cubic TaCoSr₂O₆ (Fm3̄m), Ir replacing Co, 1 in every 4 substituted / r2SCAN (remark: doubtful) / substitutional energy: 3.0 eV
tetragonal Pd₂RuTa (P4/mmm), Hf replacing Ta, 1 in every 8 substituted / r2SCAN / substitutional energy: -0.9 eV
Ca2Au3Bi (P6/mmm), Sc substituting for Ca (next to 12 Au and 2 Ca), 1 in 12 / LDA (remark: doubtful: it includes the strain energy of another functional's geometry) / substitutional energy: 0.0 eV
thortveitite-type Sc₂Ge₂O₇, Co replacing Ge, 1 in every 8 substituted / r2SCAN / substitutional energy: 3.3 eV
tetragonal Pt₂WMg (P4/mmm), Ag replacing Mg, 1 in every 8 substituted / r2SCAN / substitutional energy: 1.0 eV
tetragonal BiIn₄Te₂ (I4₁/amd), P replacing Te, 1 in every 8 substituted / HSE06 (remark: doubtful: it includes the strain energy of another functional's geometry) / substitutional energy: 0.8 eV
orthorhombic Y₃SbO₇ (Cmcm), Bi replacing Sb, 1 in every 4 substituted / HSE06 (remark: doubtful: it includes the strain energy of another functional's geometry) / substitutional energy: 3.0 eV
trigonal In₂Sc₃YN₆ (P3m1), P replacing N (site 1 of 6), 1 in every 24 substituted / PBEsol / substitutional energy: 2.5 eV